Calculated properties

| Formula | Space group | System | Functional | Remark | Result |
|---|---|---|---|---|---|
| ordered Mg₀.₅Zn₀.₅O | R3̄m, No. 166 | point defect Li_Zn, 1/7 substitution | PBEsol | - | lattice constant a 2.995 Å; lattice constant c 14.58 Å; mean distance from the doped site to its 6 nearest neighbours 2.165 Å; change in volume per atom -1.087 % |
| Rh₂Bi | Fm3̄m, No. 225 | point defect Pb_Bi, 1/8 substitution | MACE-MPA-0 (machine-learned potential) | - | substitution energy 0.4 eV |
| ZrVAs₂Cl₂ | Pm, No. 6 | - | PBE+D3(BJ) | - | net magnetic moment 0.2 μB per atom |
| ZrTiS₃Se | P3m1, No. 156 | - | rev-vdW-DF2 | - | density of states within about 0.4 eV of the Fermi level 0.286 states/eV per atom |
| CaCuP | P63/mmc | Cd substituting for Cu, 12.5% Cd | r²SCAN | doubtful | density of states within about 0.4 eV of the Fermi level 0.206 states/eV per atom |
| Rb2MoO4 | P-1 | V substituting for Mo, 1 in 4 | PBEsol | - | net spin moment of the cell 1 μB; largest spin moment on one atom 0.278 μB |
| Pt₃Zn₃Ge₂ | Pm, No. 6 | point defect Al_Zn (next to 5 Pt and 1 Zn), 1/12 substitution | MACE-MPA-0 (machine-learned potential) | - | substitution energy -0.9 eV |
| PtGe₂ (platinum digermanide) | Pnnm, No. 58 | point defect V_Pt[0], supercell size: 24 atoms, chemical potential limit: Pt-rich | PBE | doubtful: it includes the strain energy of another functional's geometry | formation energy 2.0 eV |
| β-germanium nitride | P6₃/m, No. 176 | - | HSE06@PBE | - | calculated smallest direct gap 3.640 eV |
| SnGe₃S₂Se₂ | Pm, No. 6 | 2D slab, 1 ML | optB88-vdW | doubtful | electron affinity 3.6 eV |
| Y₂InGaO₆ | R3, No. 146 | - | PBEsol | - | shear modulus (Hill average) 63.54 GPa; Young's modulus (Hill average) 168.6 GPa; highest zone-centre vibration of the computed cell 604.6 cm⁻¹; energy of mixing from YInO3 and YGaO3 in the R32 structure -4.100 meV/atom; Poisson's ratio (Hill average) 0.327; longitudinal speed of sound in a polycrystal 6.426 km/s |
| MoZn₇ | Fm3̄m, No. 225 | point defect Ag_Zn (next to 12 Zn), 1/28 substitution | PET-OMat-S (machine-learned potential) | - | substitution energy 0.0 eV |
| ordered GeS₀.₅Se₀.₅ | Pmc2₁, No. 26 | 2D slab, 2-layer stack | optB88-vdW | doubtful | electron affinity 3.6 eV |
| Mg₃Al₂N₄ | C2/c, No. 15 | - | PBE | - | lattice constant a 9.996 Å; lattice constant b 7.261 Å; lattice constant c 5.482 Å; β of the conventional cell 90.32 ° |
| Ni₃Ag₃Sn₂ | P4̄m2, No. 115 | - | PBE | - | formation energy 0.0 eV per atom |
| CdInAlO₄ | R3m, No. 160 | (112̄0) slab, 5.0 Å thick layer | PBE | - | electron affinity 4.5 eV |